DFT results

formula & space group & case & functional & remark & result \\
\hline
chlorine-terminated Si(001)-2×1 surface & - & reaction H(g) + Cl* → HCl(g) (abstraction by a radical) at a surface Ge atom next to Si, surface cell area 2.36 nm² & HSE06-D3(BJ)//r2SCAN+rVV10 with a ωB97M-V cluster correction & not checked against measurements & ΔE$_{ads}$ before reaction (negative if bound) 0.01 eV; E$_{rxn}$ (separated products vs. separated reactants) -0.90 eV; pre-desorption reaction energy, from separated reactants to adsorbed products -1.04 eV; product desorption energy 0.14 eV \\
a free-standing (011) film of 8 cation layers cut from polar orthorhombic (Pca21) ZrO2 & - & polar axis c, with 2 × (OH⁻ added on the positive face and H⁺ added on the negative face) per 38 Å² cell & HSE06 on r2SCAN+rVV10 geometries & not checked against measurements; sensitive to the arrangement of H; the k-mesh can miss a band edge & ionization energy at the positive polar face 6.41 eV; ionization potential (IP) of the negative polar face 5.79 eV; EA of the positively polarized surface 1.75 eV; electron affinity of the negative polar surface 1.12 eV; calculated energy gap (counting any surface states) 4.67 eV \\
amorphous SiO$_{2}$ surface bearing 4.1 OH groups per nm² & - & reaction O-H* + SiPh(OMe)3 → O-Si(OMe)3* + C6H6 (first ligand exchange), surface cell area 1.45 nm² & ωB97M-V//r2SCAN+rVV10 & not checked against measurements; one patch of a glass that a learned potential made & ΔE$_{ads}$ before reaction (negative if bound) -1.53 eV; E$_{rxn}$ (separated products vs. separated reactants) -2.02 eV; reaction energy at the most stable site found, from separated reactants to separated products -2.09 eV; pre-desorption reaction energy, from separated reactants to adsorbed products -2.30 eV; product desorption energy 0.29 eV \\
BH$_{3}$ on Si(100)-(2×1) with each dimer atom capped by a single H & - & molecular adsorption, coverage 0.85 nm⁻² & HSE06-D3//r2SCAN+rVV10 & not checked against measurements; counts from the monomer, though the vapour can be largely dimers & ΔE$_{ads}$ (negative means binding) -0.93 eV \\
bare Pt(111) & - & reaction Ru(tmm)(CO)3 → C7H5O3Ru* + H* (by C-H scission; Ru(tmm)(CO)3 = tricarbonyl(trimethylenemethane)ruthenium) at a full inhibitor layer of ethanol (bound by EtOH → C2H5O* + ½ H2; 4.2 per nm²), 1.67 nm² cell, gas at 10 Pa & transition-state theory on optB88-vdW//r2SCAN+rVV10 & not checked against measurements; assumes that the H is carried off; the reference layer relaxed to a lower form; with estimated vibrations & log10 of net reaction events per site per second at 150 °C, disregarding competing reactions -18.5; log10 of net reaction events per site per second at 250 °C, disregarding competing reactions -15.3; log10 of net reaction events per site per second at 350 °C, disregarding competing reactions -13.2 \\
monoclinic P21/c Hf$_{0.25}$Zr$_{0.75}$O$_{2}$ with 6.25% cation-site Sc doping and 1.56% of O sites vacant for charge compensation & - & fully relaxed, single Zr$_{23}$Hf$_{7}$Sc$_{2}$O$_{63}$ SQS & HSE & not checked against measurements & smallest of the three pseudocubic lattice parameters 5.148 Å; intermediate axis length of the pseudocubic unit cell 5.186 Å; longest pseudocubic lattice parameter 5.312 Å \\
Ta(NH)Cl*-to-Ta(HCl)N* step on an ε-TaN(10$\bar{1}$1) slab terminated by N atoms & - & - & harmonic transition-state theory on optB88-vdW//rev-vdW-DF2 & the same calculation in rev-vdW-DF2 missed its lab check on barriers; only an estimate, as no saddle converged & log10(k$_{f}$/s⁻¹) at 200 °C -14.6; log10(k$_{f}$/s⁻¹) at 300 °C -9.7; log10(k$_{f}$/s⁻¹) at 400 °C -6.2; log10(k_−1/s⁻¹), reverse step, T = 300 °C 9.9 \\
one ruthenium atom adsorbed on a 1T-phase SnS$_{2}$ monolayer & - & - & r2SCAN+rVV10 & this method missed its lab check on barriers; functionals disagree on its spin & lowest hopping diffusion barrier 2.278 eV \\
Ru(CO)$_{5}$ adsorbed on CsCl-type RuSi(110) with Ru/Si termination & - & - & rev-vdW-DF2 & - & ΔE$_{ZPE}$ upon adsorption 0.01 eV; net Bader charge of the adsorbate -0.43 e; adsorption-induced work function shift Δφ for a surface area of 1.7 nm² per adsorbate 0.21 eV; ω$_{max}$ of the adsorbate (harmonic) 2056 cm-1 \\
Te-alloyed polar Pca2₁ HfO$_{2}$ with Te on 6.25% of cation sites & - & zero stress, single Hf$_{30}$Te$_{2}$O$_{64}$ SQS cell, homogeneous polarization switching with polar and spacer layers interchanged & HSE06 on r2SCAN+rVV10 geometries & not checked against measurements; may be too low, as this method's own top may lie elsewhere & barrier height for polarization switching 35.9 meV per formula unit \\
monoclinic HfO2 & P21/c & Sr on Hf's site & r2SCAN with HSE06 band edges + a polaron self-interaction correction & such peaks were too low in GaN & peak photon energy emitted if electron capture by the -1 charge state is radiative 2.97 eV \\
Rh self-diffusion along the coincidence interface of Rh(111) with two sheets of graphene & - & graphene strained by -1.6% and -1.6% to fit a 13:16 surface-cell match at 13.9° rotation & RPBE+D4 & the same calculation in r2SCAN missed its lab check; an idealized interface; its dispersion energy is unsure & diffusion activation energy along [$\bar{1}$01], including any defect formation 2.64 eV; diffusion activation energy along [1$\bar{2}$1], including any defect formation 2.64 eV; activation energy in the easiest direction minus the bulk value -2.04 eV \\